Computed values

formula; symmetry; method; remark; result; experiment
Co5 Mg2 Ru3 Zr6; Pm; DFT-r2SCAN; -; "theoretical density 7.700 g/cm³; nearest-neighbor distance averaged over all atoms 2.705 angstrom; lattice constant a 7.785 angstrom; b lattice parameter 4.498 angstrom; c-axis length 7.796 angstrom; interaxial angle β in the conventional cell 109.4 °"; -
TaNb3P8; P1; DFT-r2SCAN; -; "theoretical density 6.112 g/cm³; nearest-neighbor distance averaged over all atoms 2.456 angstrom; lattice constant a 4.726 angstrom; b lattice parameter 6.585 angstrom; c-axis length 6.833 angstrom; average bond length from Nb to its 11 closest atoms 2.761 angstrom"; -
Sr3CaZn4O8; Pm; DFT-r2SCAN; -; "theoretical density 5.353 g/cm³; nearest-neighbor distance averaged over all atoms 2.104 angstrom; lattice constant a 5.796 angstrom; b lattice parameter 3.305 angstrom; c-axis length 11.21 angstrom; interaxial angle β in the conventional cell 90.91 °"; -
Ba6Zn6Ge3SnSi2; P-62m; DFT-r2SCAN; -; "theoretical density 5.292 g/cm³; nearest-neighbor distance averaged over all atoms 2.850 angstrom; lattice constant a 7.696 angstrom; c-axis length 9.843 angstrom; average bond length from Sn to its 3 closest atoms 2.719 angstrom; average bond length from Si to its 3 closest atoms 2.492 angstrom"; -
As4 Be1 Ge1 Si1 Zn1; C2; DFT-r2SCAN; -; "theoretical density 4.763 g/cm³; nearest-neighbor distance averaged over all atoms 2.335 angstrom; lattice constant a 7.783 angstrom; b lattice parameter 10.93 angstrom; c-axis length 12.31 angstrom; interaxial angle β in the conventional cell 108.4 °"; -
Hg2 S3 Te2 Zn3; Cm; DFT-HSE06; -; "theoretical density 6.159 g/cm³; nearest-neighbor distance averaged over all atoms 2.457 angstrom; lattice constant a 13.83 angstrom; b lattice parameter 4.162 angstrom; c-axis length 10.25 angstrom; interaxial angle β in the conventional cell 119.9 °"; -
Ge1 Ni2 Pt6 Si7 Sr4; I-42m; DFT-r2SCAN; -; "theoretical density 8.788 g/cm³; nearest-neighbor distance averaged over all atoms 2.602 angstrom; lattice constant a 6.027 angstrom; c-axis length 19.85 angstrom; average bond length from Si to its 4 closest atoms 2.450 angstrom; average bond length from Ge to its 4 closest atoms 2.520 angstrom"; -
Cr1 Fe4 Pt18 V1; I4/mmm; DFT-PBEsol; not the ground state; "theoretical density 18.45 g/cm³; nearest-neighbor distance averaged over all atoms 2.723 angstrom; lattice constant a 5.460 angstrom; c-axis length 23.18 angstrom; average bond length from V to its 12 closest atoms 2.724 angstrom; average bond length from Cr to its 12 closest atoms 2.729 angstrom"; -
MgZnSn2P4O16; C2/m; DFT-r2SCAN; -; "theoretical density 4.274 g/cm³; nearest-neighbor distance averaged over all atoms 1.602 angstrom; lattice constant a 15.11 angstrom; b lattice parameter 5.275 angstrom; c-axis length 7.913 angstrom; interaxial angle β in the conventional cell 119.4 °"; -
As1 Mg1 Se3; R-3; HSE06+D3; -; "theoretical density 4.422 g/cm³; nearest-neighbor distance averaged over all atoms 2.392 angstrom; lattice constant a 6.479 angstrom; c-axis length 20.84 angstrom; average bond length from As to its 4 closest atoms 2.328 angstrom"; -
Ge2 Hf1 Si4 Ti3 V2; Pmm2; DFT-PBEsol; -; "theoretical density 6.500 g/cm³; nearest-neighbor distance averaged over all atoms 2.544 angstrom; lattice constant a 3.577 angstrom; b lattice parameter 4.343 angstrom; c-axis length 11.21 angstrom; average bond length from Ti to its 12 closest atoms 2.781 angstrom"; -
Co4 Hf3 Nb2 V3; I4/mmm; DFT-PBEsol; -; "theoretical density 10.49 g/cm³; nearest-neighbor distance averaged over all atoms 2.629 angstrom; lattice constant a 4.378 angstrom; c-axis length 18.32 angstrom; average bond length from V to its 14 closest atoms 2.848 angstrom; average bond length from Hf to its 14 closest atoms 2.850 angstrom"; -
Al1 Ga2 Pt3 Zr3; Amm2; DFT-PBEsol; -; "theoretical density 10.94 g/cm³; nearest-neighbor distance averaged over all atoms 2.660 angstrom; lattice constant a 3.573 angstrom; b lattice parameter 12.34 angstrom; c-axis length 7.060 angstrom; average bond length from Ga to its 4 closest atoms 2.631 angstrom"; -
Br2 Cs1 I1 Pb1; Cmc21; DFT-r2SCAN; -; "theoretical density 4.975 g/cm³; nearest-neighbor distance averaged over all atoms 3.178 angstrom; lattice constant a 4.633 angstrom; b lattice parameter 15.70 angstrom; c-axis length 11.51 angstrom; average bond length from I to its 2 closest atoms 3.239 angstrom"; -
In4Cu4Bi3Sb; P-43m; DFT-r2SCAN; -; "theoretical density 8.673 g/cm³; nearest-neighbor distance averaged over all atoms 2.802 angstrom; lattice constant a 6.542 angstrom; average bond length from Sb to its 4 closest atoms 2.740 angstrom; average bond length from Bi to its 4 closest atoms 2.865 angstrom"; -
Hf4 Mo1 Nb4 Ta3; I4mm; DFT-r2SCAN; -; "theoretical density 12.47 g/cm³; nearest-neighbor distance averaged over all atoms 2.845 angstrom; lattice constant a 4.709 angstrom; c-axis length 20.71 angstrom; average bond length from Ta to its 13 closest atoms 3.043 angstrom; average bond length from Mo to its 13 closest atoms 3.032 angstrom"; -
Ti3Fe5RuSiGe2; Cm; DFT-HSE06; -; "theoretical density 8.138 g/cm³; nearest-neighbor distance averaged over all atoms 2.441 angstrom; lattice constant a 13.46 angstrom; b lattice parameter 4.063 angstrom; c-axis length 5.753 angstrom; interaxial angle β in the conventional cell 115.2 °"; -
Co1 In2 Ni5; I4/mmm; DFT-PBEsol; -; "theoretical density 9.653 g/cm³; nearest-neighbor distance averaged over all atoms 2.604 angstrom; lattice constant a 5.221 angstrom; c-axis length 7.347 angstrom; average bond length from Ni to its 12 closest atoms 2.606 angstrom; average bond length from Co to its 12 closest atoms 2.606 angstrom"; -
Co1 Fe6 Mn3 Ni5; Cm; DFT-PBEsol; doubtful; "theoretical density 9.148 g/cm³; nearest-neighbor distance averaged over all atoms 2.428 angstrom; lattice constant a 4.223 angstrom; b lattice parameter 7.313 angstrom; c-axis length 10.12 angstrom; interaxial angle β in the conventional cell 98.03 °"; -
Au6 Ge5 In2 Sn3 Sr4; Fmm2; DFT-r2SCAN; -; "theoretical density 8.780 g/cm³; nearest-neighbor distance averaged over all atoms 2.804 angstrom; average bond length from Sn to its 4 closest atoms 2.787 angstrom; average bond length from Ge to its 4 closest atoms 2.725 angstrom"; -
Ag3Sb; Pmmn; DFT-r2SCAN; -; "theoretical density 9.506 g/cm³; nearest-neighbor distance averaged over all atoms 2.954 angstrom; average bond length from Sb to its 12 closest atoms 3.029 angstrom"; Ag3Sb (dyscrasite): density = 9.74 g/cm³ (natural mineral)
Br3 K2 Rb1; P1; DFT-HSE06; -; "theoretical density 2.863 g/cm³; nearest-neighbor distance averaged over all atoms 3.336 angstrom; lattice constant a 8.108 angstrom; b lattice parameter 8.111 angstrom; c-axis length 8.653 angstrom; average bond length from Rb to its 6 closest atoms 3.432 angstrom"; -
In3 La2 S2 Se4 Y1; P-1; DFT-HSE06; -; "theoretical density 5.055 g/cm³; nearest-neighbor distance averaged over all atoms 2.924 angstrom; lattice constant a 7.344 angstrom; b lattice parameter 7.368 angstrom; c-axis length 8.010 angstrom; average bond length from S to its 6 closest atoms 3.099 angstrom"; -
Hf2 Ir8 Ti1 Zn4 Zr1; Imm2; DFT-r2SCAN; -; "theoretical density 15.66 g/cm³; nearest-neighbor distance averaged over all atoms 2.685 angstrom; lattice constant a 6.107 angstrom; b lattice parameter 6.156 angstrom; c-axis length 12.95 angstrom; average bond length from Ti to its 8 closest atoms 2.678 angstrom"; -